YAgMgCa [F-43m, #216], under uniaxial strain of +1.2% in the [110] direction by GGA-PBEsol → cell volume per atom 25 A^3/atom
alpha′-InAg3, under uniaxial strain of +0.5% in the [111] direction by PET-OMAD-S (machine-learned potential) (remark: without LO-TO splitting) → highest phonon wavenumber at q = 0 (without LO–TO splitting) 157 cm^-1
MgAgPdPt [Pmmm, #47] by r²SCAN → softest optical mode frequency at q = 0 (negative if unstable) 102.5 cm^-1, electron-phonon coupling parameter 0.169, conduction-electron mean free path at room temperature 26.00 nm
Ca2TeCl2 [P-3m1] by GGA-PBEsol → me* 0.52 mₑ
Cs2SeF2Cl4 [I4/mmm, #139] by GGA-PBEsol → me* 0.85 mₑ
SiWCN [P3m1] by GGA-PBEsol → softest optical mode frequency at q = 0 (negative if unstable) 161.7 cm^-1
ordered Sn0.5Si0.5O2 [Pmn2_1, #31] by GGA-PBEsol (remark: without LO-TO splitting) → highest phonon wavenumber at q = 0 (without LO–TO splitting) 863 cm^-1
Ba2SiSe4 [P2_1/m, #11] by r²SCAN → ε∞ (isotropic average) 5.041, long-wavelength index of refraction (isotropic average) 2.245
Al2YGe2 [P-3m1, #164] by mTASK → calculated energy gap 0.0 eV
Bi3LaSc4O12 [P1, #1] by MACE-MPA-0 (machine-learned potential) → cell volume per atom 14 A^3/atom
RbMg3ZnPAs2 [Pmm2], on the lattice of CsMg3ZnPAs2 by GGA-PBEsol (remark: doubtful) → ε∞ (isotropic average) 8.193, long-wavelength index of refraction (isotropic average) 2.862
ordered Zn0.25Cd0.25Hg0.5Se0.25Te0.75 [Pmm2, #25] by M05-2X → calculated energy gap 3.0 eV
Pd2In [Fd-3m] by MACE-MPA-0 (machine-learned potential) (remark: without LO-TO splitting) → highest phonon wavenumber at q = 0 (without LO–TO splitting) 264 cm^-1
Ta2C [Pnnm] by HSE → calculated energy gap 0.0 eV; vs expt.: Ta2C (hexagonal L'3 type, P63/mmc): band gap 0 eV (a metal, no gap)
Al2Rh3Fe [P4/mmm, #123], under uniaxial strain of -1.5% in the [100] direction by r²SCAN (remark: without LO-TO splitting) → highest phonon wavenumber at q = 0 (without LO–TO splitting) 387 cm^-1
ZrYO2 [P4/mmm, #123] by MACE-MPA-0 (machine-learned potential) → G_Hill 28.70 GPa, Young's modulus (Voigt–Reuss–Hill average) 81.74 GPa, elastic modulus C11 253.4 GPa, elastic modulus C12 176.5 GPa, elastic modulus C13 147.4 GPa, elastic modulus C33 194.5 GPa
Co2Si [Fm-3m, #225], in the Ir2Si lattice by PBEsol+SOC → D(E) averaged from about 0.2 eV below to about 0.2 eV above EF 1.634 states/eV per atom, largest on-site spin moment 0.656 Bohr magnetons, highest atom-resolved orbital moment mL in absolute value 0.062 Bohr magnetons
ordered In0.5Al0.5Au [P4/mmm, #123] by r²SCAN → cell volume per atom 19 A^3/atom
RhKO2 [R3m, #160] by MACE-MPA-0 (machine-learned potential) → elastic modulus C44 21.00 GPa, Poisson's ratio (Hill) 0.330, aggregate compressional wave velocity VP 5.281 km s⁻¹, vt (polycrystal) 2.659 km s⁻¹, elastic-constant Debye temperature TD 373.2 K
ordered Ta0.5Nb1.5BC [Cm, #8] by PET-OMat-S (machine-learned potential) (remark: doubtful: the cell and its end members may not have kept one structure) → TaNb3B4–TaNb3C4 mixing energy (Cm endmembers as reference) 356.8 meV per atom
ordered Sn0.25Ge0.375Si0.375 [Amm2, #38] by r²SCAN → a-axis length 4.108 angstrom, b-axis lattice constant 8.195 angstrom, unit-cell edge length c 11.67 angstrom, calculated density 4.559 g/cc, mean nearest-neighbor separation 2.482 angstrom, mean nearest-neighbour (NN) distance of tin for a coordination number of 4 2.581 angstrom
scheelite-type KTcO4 [I41/a] by SCAN → calculated minimum direct band gap 3.697 eV
Be2Cd2ZnHgS6 [Cm] by GGA-PBEsol → aggregate compressional wave velocity VP 4.583 km s⁻¹, vt (polycrystal) 2.247 km s⁻¹, elastic-constant Debye temperature TD 276.2 K
PtTiGe [P-62m, #189] by GGA-PBEsol → K0 189 GPa